{"formula": "Na3Ca3P2Sb", "sg": "P-62m, no. 189", "xc": "DFT-r2SCAN", "theoretical density [g/cm³]": 2.800, "mean nearest-neighbor separation [angstrom]": 2.969, "a [angstrom]": 7.573, "c lattice constant [angstrom]": 4.454, "mean distance d_avg of the 7 nearest atoms from the Ca site [angstrom]": 3.203}
{"formula": "ellisite (Tl3AsS3)", "sg": "R3m", "xc": "DFT-r2SCAN", "theoretical density [g/cm³]": 6.721, "mean nearest-neighbor separation [angstrom]": 2.596, "a [angstrom]": 9.709, "c lattice constant [angstrom]": 7.120, "mean distance d_avg of the 3 nearest atoms from the As site [angstrom]": 2.260, "measured": "density 7.1 g/cm³ (ellisite, synthetic), a = 9.571, c = 6.989 Å (ellisite, hexagonal axes, X-ray diffraction)"}
{"formula": "PtRh", "sg": "Pmmn", "xc": "DFT-r2SCAN", "theoretical density [g/cm³]": 17.05, "mean nearest-neighbor separation [angstrom]": 2.687, "a [angstrom]": 2.738, "unit-cell parameter b [angstrom]": 3.858, "c lattice constant [angstrom]": 5.494, "mean distance d_avg of the 12 nearest atoms from the Rh site [angstrom]": 2.728}
{"formula": "KLiZnTe2", "sg": "I-4m2, no. 119", "xc": "DFT-r2SCAN", "theoretical density [g/cm³]": 4.238, "mean nearest-neighbor separation [angstrom]": 2.929, "a [angstrom]": 4.386, "c lattice constant [angstrom]": 14.93, "mean distance d_avg of the 4 nearest atoms from the Te site [angstrom]": 2.722}